Simulation summary

Task: estimate the DFT (r2SCAN) result for La substituting for Ba in BaV3O8 (space group P21/m) (1 in 4).
Answer: cell length a 7.395 Å, unit-cell parameter b 5.497 Å, c-axis length 8.112 Å, ⟨d⟩ from the doped site to its 12 NNs 2.866 Å and ΔV/V (per-atom volumes) -2.030 %

Task: estimate the DFT (r2SCAN) result for Co replacing Ir (site 2 of 3) in W-Ir-Rh compound WIr2Rh (space group #38) (1 in every 16 substituted).
Answer: cell length a 4.371 Å, unit-cell parameter b 5.474 Å, c-axis length 9.492 Å, ⟨d⟩ from the doped site to its 12 NNs 2.692 Å and ΔV/V (per-atom volumes) -0.780 %

Q: What does DFT (r2SCAN) give for Sc substituting for Mg (4-fold site) in Mg2SiO4 (space group Cmc21) (1 in 12)?
A: The cell length a is 2.779 Å, the unit-cell parameter b is 9.444 Å, the c-axis length is 9.393 Å, the ⟨d⟩ from the doped site to its 4 NNs is 2.190 Å and the ΔV/V (per-atom volumes) is 1.564 %.

Task: estimate the r2SCAN+D3(BJ) result for niobium diselenide (NbSe2) (space group #194).
Answer: cell length a 3.471 Å and c-axis length 24.98 Å
Experimentally, it has a = 3.44, c = 25.24 Å (4H, phase reported at Nb excess x 0.05-0.17).

Q: What does hybrid DFT (HSE06) give for rubidium chromium hydride (Rb3CrH6) (space group #225)?
A: The cell length a is 8.864 Å, the ρ is 2.999 g/cm^3, the average distance from each atom to its closest neighbor is 2.126 Å and the minimum interatomic distance is 1.748 Å.

Q: What does hybrid DFT (HSE06) give for As replacing S (next to 4 Zn) in Mg3Zn4S2Se5 (space group #160) (1 in every 6 substituted)?
A: The cell length a is 4.066 Å, the c-axis length is 69.48 Å, the ⟨d⟩ from the doped site to its 4 NNs is 2.508 Å and the ΔV/V (per-atom volumes) is 0.861 %.

Q: What does DFT (r2SCAN) give for Al5PAsSb3 (space group #160)?
A: The cell length a is 4.199 Å and the c-axis length is 51.54 Å.

Task: estimate the DFT (r2SCAN) result for Sc replacing Sr in ordered Sr0.5Ca0.5Ag (space group #123) (1 in every 8 substituted).
Answer: cell length a 3.765 Å, c-axis length 7.503 Å, ⟨d⟩ from the doped site to its 14 NNs 3.357 Å and ΔV/V (per-atom volumes) -2.666 %

Q: What does r2SCAN+D3(BJ) give for Sb substituting for Te (next to 2 Ga and 1 In) in In4Ga2Te3Se3 (space group Cm) (1 in 9)?
A: The cell length a is 20.55 Å, the unit-cell parameter b is 4.103 Å, the c-axis length is 9.636 Å, the ⟨d⟩ from the doped site to its 3 NNs is 2.651 Å and the ΔV/V (per-atom volumes) is -0.746 %.

Q: What does DFT (r2SCAN) give for La6As2SeS3 (space group #12)?
A: The cell length a is 18.56 Å, the unit-cell parameter b is 4.269 Å and the c-axis length is 8.526 Å.

Q: What does DFT (r2SCAN) give for the Pd-Ag compound Pd13Ag3 (space group #38)?
A: The cell length a is 7.860 Å, the unit-cell parameter b is 7.957 Å and the c-axis length is 7.844 Å.

Task: estimate the DFT (r2SCAN) result for Sb substituting for Pt in L10 FePt (space group P4/mmm) (1 in 16).
Answer: cell length a 2.719 Å, c-axis length 3.802 Å, ⟨d⟩ from the doped site to its 12 NNs 2.764 Å and ΔV/V (per-atom volumes) 1.053 %

Q: What does r2SCAN+rVV10 give for Al substituting for Ge in GeSb4Se4 (space group P-3m1) (14.3% Al) (remark: doubtful: the k-mesh, or the interpolation on it, may be too coarse)?
A: The cell length a is 4.084 Å, the c-axis length is 16.67 Å, the ⟨d⟩ from the doped site to its 6 NNs is 2.668 Å and the ΔV/V (per-atom volumes) is -1.363 %.

Q: What does DFT (r2SCAN) give for the Ti-W-Zn compound Ti3WZn2 (space group #123)?
A: The cell length a is 3.188 Å and the c-axis length is 9.226 Å.

Task: estimate the DFT (r2SCAN) result for V substituting for Hf (site 1 of 4) in TiHf4NbC6 (space group P3m1) (1 in 16).
Answer: cell length a 3.215 Å, c-axis length 15.73 Å, ⟨d⟩ from the doped site to its 6 NNs 2.223 Å and ΔV/V (per-atom volumes) -1.237 %

Q: What does DFT (r2SCAN) give for the La-Pt-Pd-In compound LaPtPdIn (space group #187)?
A: The cell length a is 4.645 Å, the c-axis length is 9.452 Å, the ρ is 10.44 g/cm^3, the average distance from each atom to its closest neighbor is 2.857 Å and the minimum interatomic distance is 2.763 Å.

Task: estimate the r2SCAN+D3(BJ) result for H substituting for O in HgO (space group P3221) (16.7% H).
Answer: cell length a 3.496 Å, c-axis length 9.206 Å, ⟨d⟩ from the doped site to its 2 NNs 1.805 Å and ΔV/V (per-atom volumes) -0.518 %

Task: estimate the DFT (r2SCAN) result for La replacing Y in Y-Cu-Al compound YCu3Al2 (space group #65) (1 in every 6 substituted).
Answer: cell length a 5.261 Å, unit-cell parameter b 8.798 Å, c-axis length 4.112 Å, ⟨d⟩ from the doped site to its 18 NNs 3.231 Å and ΔV/V (per-atom volumes) 1.276 %

Q: What does DFT (r2SCAN) give for As replacing Te (site 4 of 8) in ordered Mg0.375Cd0.625Te (space group #6) (1 in every 16 substituted)?
A: The cell length a is 7.907 Å, the unit-cell parameter b is 4.599 Å, the c-axis length is 15.28 Å, the ⟨d⟩ from the doped site to its 4 NNs is 2.591 Å and the ΔV/V (per-atom volumes) is -1.498 %.

Task: estimate the DFT (r2SCAN) result for Y replacing Mg in geikielite (magnesium titanate) (1 in every 8 substituted).
Answer: cell length a 5.103 Å, c-axis length 14.00 Å, ⟨d⟩ from the doped site to its 6 NNs 2.237 Å and ΔV/V (per-atom volumes) 2.807 %

Task: estimate the hybrid DFT (HSE06) result for N replacing O in rubidium palladium oxide (Rb2PdO2) (space group #71) (1 in every 14 substituted).
Answer: cell length a 3.175 Å, unit-cell parameter b 6.248 Å, c-axis length 9.126 Å, ⟨d⟩ from the doped site to its 2 NNs 1.983 Å and ΔV/V (per-atom volumes) 0.585 %

Task: estimate the DFT (r2SCAN) result for W replacing Ir in Cu3Au-type VIr3 (1 in every 24 substituted).
Answer: cell length a 3.816 Å, ⟨d⟩ from the doped site to its 12 NNs 2.707 Å and ΔV/V (per-atom volumes) 0.478 %

Q: What does DFT (r2SCAN) give for Ge substituting for Al (site 1 of 3) in GaAl2Sb3 (space group P2) (1 in 8)?
A: The cell length a is 6.192 Å, the unit-cell parameter b is 6.203 Å, the c-axis length is 9.725 Å, the ⟨d⟩ from the doped site to its 4 NNs is 2.718 Å and the ΔV/V (per-atom volumes) is 0.877 %.

Task: estimate the DFT (r2SCAN) result for Au replacing Cu in copper tin telluride (Cu2SnTe3) (space group #8) (1 in every 10 substituted).
Answer: cell length a 7.515 Å, unit-cell parameter b 13.03 Å, c-axis length 4.387 Å, ⟨d⟩ from the doped site to its 4 NNs 2.728 Å and ΔV/V (per-atom volumes) 1.265 %